CuCo4GaO8 (F-43m) by r2SCAN → G 91 GPa, Young's modulus of elasticity 242 GPa
Sn(100) surface (Fm-3m, cubic) by r2SCAN → surface energy σ 0.3 J m-2 [expt.: Sn (I41/amd): mean surface energy = 0.673 J/m² (at melting point, in vacuum, zero creep)]